crystal  symmetry  system  method  remark  result
La3TiSb5  P63/mcm  (0001) surface plane, La3Sb3-terminated, with TiSb2 beneath and, on the other side, TiSb2-terminated, with La3Sb3 beneath  r2SCAN+rVV10  -  average surface energy of the two slab faces 1.07 J/m2; mean surface stress (f_xx + f_yy)/2 (tension positive) 0.1 N/m
Ba4O3  R-3m  (01-12) surface plane, terminated by a half-occupied layer of O, with Ba beneath  r2SCAN+rVV10  -  workfunction 2.55 eV
corundum-type Mg4Ta2O9  P-3c1  lithium-on-magnesium substitution, Wyckoff position 4d (1/3, 2/3, 0.31)  DD-RSH-CAM  -  FWHM at 300 K of the luminescence from electron capture by a centre of charge 0 0.87 eV
HgCdTe2  P-4m2  Cd migration by the interstitial mechanism, charge: 2, path: the easiest  HSE06 on a learned potential's paths  -  migration energy 0.57 eV
Cu2ZnGeTe4  I-4  Cu vacancy, site 2a at 0 0 0  HSE06  -  ε(0/−) − E_v 0.02 eV; E_c − ε(0/−) 0.53 eV
colusite Cu13Ge3MoS16  -  (1 1 1) surface plane, terminated by 10 S (out of 16 S), with Cu10Ge3 (out of Cu13Ge3) and Mo beneath  r²SCAN  -  workfunction 5.70 eV
Nb  Im-3m  B migration by the interstitial mechanism, bcc  r²SCAN  -  ΔE_m for 3D migration 0.88 eV
Ca4BiPO  I4mm  (100) surface, ending in Ca4BiPO over Ca4BiPO  r²SCAN  -  Δz of surface Bi (positive away from the slab center) 0.17 Å; Δz of surface P (positive away from the slab center) -0.39 Å; Δz of surface O (positive away from the slab center) -0.05 Å
thallium(I) fluoride  Pbcm  (2 0 1) surface plane, Tl-terminated, with F beneath  r2SCAN+rVV10  -  Δz of surface Tl (positive away from the slab center) -0.06 Å
La3Ni2Ge4  C2/m  (1 0 0) surface plane, La-terminated, with Ge and Ni beneath  r²SCAN  -  workfunction 2.45 eV
MgCd7Te8  F-43m  missing tellurium atom, crystallographic site 16e, x/a = 0.62, y/b = 0.62, z/c = 0.62  DD-RSH-CAM  further charges may be stable  ε(2+/0) − E_v 1.20 eV; E_c − ε(2+/0) 0.99 eV
Ba2HfTiO6  P4mm  Nb on Ti's site  r2SCAN with HSE06 band edges  further charges may be stable  unpaired-electron count n_unp at a net charge of +1 0.00; unpaired-electron count n_unp at a net charge of 0 1
Ti3O3N2  Cm  missing oxygen atom, 2a site at (0.91, 0, 0.56)  DD-RSH-CAM  further charges may be stable  ε(2+/+) − E_v 2.67 eV; E_c − ε(2+/+) 0.80 eV
Y2TeSe2  Immm  interstitial selenium  r2SCAN+rVV10 with HSE06 band edges  further charges may be stable  ε(3+/0) − E_v 0.12 eV; E_c − ε(3+/0) 2.01 eV; ε(0/−) − E_v 1.84 eV; E_c − ε(0/−) 0.30 eV; ε(−/2−) − E_v 2.05 eV; E_c − ε(−/2−) 0.09 eV
Cu2HgSiTeS3  Cm  lithium-on-mercury substitution, at the chemical potential limit most favorable to the defect  r2SCAN with HSE06 band edges  further charges may be stable  charge-state -1 formation energy (E_F at the VB maximum) 0.29 eV
chalcopyrite silver indium telluride  -  missing tellurium atom, at the chemical potential limit most favorable to the defect  r2SCAN+rVV10 with HSE06 band edges  -  charge-state +2 formation energy (E_F at the VB maximum) 1.59 eV; charge-state 0 formation energy (E_F at the VB maximum) 1.61 eV; charge-state -2 formation energy (E_F at the VB maximum) 3.37 eV
3R β-CuSCN  R3m  interstitial S  r2SCAN with HSE06 band edges  -  ZPL (h⁺ capture at q = -2) 2.12 eV; lattice relaxation energy for hole capture by the -2 charge state 0.33 eV; mean phonon energy of the q → q + 1 hole-capture transition with q = -2 30 meV; crossing-point barrier for nonradiative multiphonon hole capture by the center in charge state -2 2.43 eV; emission maximum assuming radiative hole capture by a center of charge -2 1.79 eV; free-to-bound emission linewidth at 300 K (hole capture in charge state -2) 0.32 eV
NbS2I2  C2/m  -  r2SCAN+rVV10  -  atomic volume 29.0 Å^3/atom
InSbSe  Cm  chlorine-on-selenium substitution, 2a site at (0.89, 0, 0.22)  r2SCAN+rVV10 with HSE06 band edges  -  ZPL (h⁺ capture at q = -1) 1.05 eV; lattice relaxation energy for hole capture by the -1 charge state 0.52 eV; mean phonon energy of the q → q + 1 hole-capture transition with q = -1 11 meV; Huang–Rhys factor S (lower bound, hole capture, q = -1) 48.3; crossing-point barrier for nonradiative multiphonon hole capture by the center in charge state -1 0.13 eV; emission maximum assuming radiative hole capture by a center of charge -1 0.52 eV
Na2Pb2O3  C2/m  -  r2SCAN+rVV10  -  distance between the nearest lead and oxygen atoms 2.23 Å; distance between the nearest sodium and oxygen atoms 2.33 Å
K3BS3  P21/c  (1 0 -1) surface plane, K-terminated, with KS beneath, from the bulk band edges  r2SCAN+rVV10  -  electron affinity 0.41 eV
α-stannous oxide  -  -  r2SCAN+rVV10 with HSE06 band edges  -  p-type doping limit above the VBM -0.62 eV; n-type doping limit (E_CBM − E_F) -0.64 eV
monoclinic hafnia  -  magnesium-on-hafnium substitution adjacent to an aluminum-on-hafnium substitution  PBE0  the host may rearrange around Al_Hf–Mg_Hf(-1)  ε(−/3−) − E_v 2.35 eV
Sr2TeF2  I4/mmm  Br on Te's site, in the growth that favours it most  r2SCAN with HSE06 band edges  -  charge-state +1 formation energy (E_F at the VB maximum) -2.10 eV; charge-state 0 formation energy (E_F at the VB maximum) 0.88 eV